BaMoS4 (I41/a), +1.6% biaxial strain in the (001) plane by DFT (PBEsol) → mean atomic volume 28 Å^3/atom
Sc3Rh2Pt (P4/mmm), (001) in-plane biaxial strain of -2% by r2SCAN meta-GGA (remark: doubtful: the k-mesh, or the interpolation on it, may be too coarse) → unit-cell parameter c 9.942 Å, crystal density 8.938 g/cm3, shortest Rh–X distance (X in the first shell) 2.770 Å, maximum first-shell bond length around rhodium 2.777 Å, out-of-plane strain normal to (001) 1.896 %
Mn2Zr2CSi2 (I4/mmm) by PET-OMat-S (machine-learned potential) → formation enthalpy -0.6 eV per atom
CrInF6 (R-3) by HSE06 hybrid DFT → calculated band gap 5.1 eV
ordered Sb2Se0.5Te2.5 (Imm2), at p = 1.5 GPa by DFT (PBEsol) → DOS near EF (about ±0.2 eV) 0.628 states/eV per atom
SrAg3 (Pnma) by r²SCAN+SOC → formation enthalpy -0.2 eV per atom
Cr2Ga2SeS5 (Cm), FM spin arrangement by DFT-LDA → formation enthalpy -0.7 eV per atom
Ba3FeTa2O9 (P-3m1), +3% biaxial strain in the (0001) plane, other dimensions held by r2SCAN meta-GGA (remark: doubtful: the cells may be in different spin or electronic states, so their differences needn't come from the stated change) → calculated band gap 0.3 eV
InLiO (Pmmm), at 2.5 GPa by DFT (PBEsol) → mean atomic volume 13 Å^3/atom
InAl5Sb6 (Pm) by PET-OMAD-S (machine-learned potential) → mean atomic volume 30 Å^3/atom
Ag3AuSb4Te4 (P-1), ordered P-1 structure with 33% unlike-atom pairs by r2SCAN meta-GGA (remark: doubtful: it includes the strain energy of another functional's geometry) → formation enthalpy 0.0 eV per atom
Ru2MoAl7Co (Cm) by HSE06 hybrid DFT → calculated band gap 0.0 eV
Fe7Pt3PdNi3 (P4mm) by PBEsol+SOC → magnetic moment per atom 1.6 Bohr magnetons per atom
RbMg4PAs2 (P4/mmm) by MACE-MPA-0 (machine-learned potential) → bulk modulus B0 24 GPa
cubic Laves phase PuAl2 by HSE06 hybrid DFT (remark: not the ground state; doubtful: the average over energy may be far from the value at the Fermi level itself, and can even change the other way) → DOS near EF (about ±0.2 eV) 0.626 states/eV per atom
Th4N2As2SO (C222) by r2SCAN meta-GGA → formation enthalpy -2.0 eV per atom
Sn5STe4 (Imm2) by HSE06 hybrid DFT → calculated min. direct gap 0.391 eV
BaOsF6 (R-3) by HISS → calculated band gap 3.3 eV
CaSn2Te3 (P-3m1) by BEEF-vdW → mean atomic volume 34 Å^3/atom
BaCoSn3 (I4mm), sheared by +1.2% between the [110] and [001] axes by OFR2 → DOS near EF (about ±0.2 eV) 0.533 states/eV per atom
ZrRuSi (P-62m), sheared by +3.6% between the [1-100] and [0001] axes by WC → DOS near EF (about ±0.2 eV) 0.472 states/eV per atom
C14H24N2NiO15P4 (C2/c) by N12-SX → largest atomic spin magnetic moment 1.701 Bohr magnetons
CsBrCl6 (C2/m) by HSE06 hybrid DFT → calculated band gap 2.9 eV
HfSn2PtSe8 (P2/m) by vdW-DF2 → frequency of the lowest Γ-point optical mode (negative values denote imaginary frequencies) -25.79 cm^-1
Ti4AgAl5 (P4/mmm) by r2SCAN meta-GGA → R at 589 nm 51.42 %, optical constant n at 589 nm 3.118, optical extinction coefficient at a wavelength of 589 nm 2.952, optical constant n at 193 nm 1.561, optical extinction coefficient at a wavelength of 193 nm 2.611
alpha′-gallium(III) sulfide (Cc), (001) in-plane biaxial strain of +2.4% by DFT (PBEsol) → directionally averaged hole effective mass (harmonic mean) 0.740 m_0, strain energy per atom 3.979 meV atom⁻¹, avg. in-plane stress (+ = tension) 1.364 GPa
TiNbZn4 (F-43m) by SCAN → DOS near EF (about ±0.2 eV) 1.004 states/eV per atom
Ta3W13 (Amm2), at p = 10 GPa by DFT (PBEsol) → DOS near EF (about ±0.4 eV) 0.404 states/eV per atom
RuAs4 (C222_1) by SevenNet-l3i5 (machine-learned potential) → frequency of the lowest Γ-point optical mode (negative values denote imaginary frequencies) 67.02 cm^-1
LuGaO3 (C2/m) by SevenNet-l3i5 (machine-learned potential) → frequency of the lowest Γ-point optical mode (negative values denote imaginary frequencies) -57.24 cm^-1
Y3ScO6 (R3), -1.6% [0001] uniaxial strain by DFT (PBEsol) → strain energy per atom 1.539 meV atom⁻¹, uniaxial stress (tension positive) -2.268 GPa
MgAs2O6 (P-31m) by HSE06+BSE → Eb^exc of the direct-exciton ground state 0.536 eV, excitation energy of the lowest-lying bright excitonic state 4.978 eV, index of refraction n at a wavelength of 589 nm accounting for electron-hole attraction 1.882